We ran r²SCAN+U on Ca2MnNpO6 [R-3] and found that its effective mass of electrons is 3.10 m_0. We ran DFT-r2SCAN on BaAu2O2 (barium gold oxide) [I41/amd] and found that its effective mass of electrons is 0.36 m_0. We ran r²SCAN+U on RbPbMoF6 (rubidium lead molybdenum fluoride) [Imma] and found that its effective mass of electrons is 0.86 m_0. We ran r²SCAN+U on YFeO3 (yttrium iron oxide) [P63/mmc] and found that its effective mass of electrons is 5.70 m_0. We ran DFT-r2SCAN on PbCuO2Cl [Cmcm] and found that its effective mass of electrons is 3.10 m_0. When Ca2MnPuO6 (calcium manganese plutonium oxide) [R-3] is calculated with r²SCAN+U, the effective mass of electrons is 1.70 m_0. We ran r²SCAN+U+rVV10 on K2TlMnCl8 (potassium thallium manganese chloride) [P-1] and found that its effective mass of electrons is 3.30 m_0. We ran r²SCAN+rVV10 on C6H17NO2P2 [P-1] and found that its effective mass of electrons is 1.20 m_0. We ran r²SCAN+rVV10 on C5H11ClN4O [P21] and found that its effective mass of electrons is 3.20 m_0. When CuScZrS4 (copper scandium zirconium sulfide) [Imma] is calculated with DFT-HSE06, the effective mass of electrons is 0.31 m_0. When ScNbCo2Sb2 (scandium niobium cobalt antimonide) [Pmn21] is calculated with DFT-r2SCAN, the effective mass of electrons is 1.60 m_0. When OsCs2Br5Cl [I4mm] is calculated with r²SCAN+rVV10, the effective mass of electrons is 16.00 m_0.